{"compound": "YHf4Ru5", "space_group": "P4/mmm", "system": "(101) surface, 12.7 Å film", "method": "r²SCAN", "surface energy [J/m^2]": 2.7}